First-principles data

* VAu2 (Cmcm): rVV10 μ_spin(V) 1.92 μB
* Co2Na7O6 (C2/c): r2SCAN meta-GGA μ_spin(Co) 2.48 μB, μ_spin(O) 0.26 μB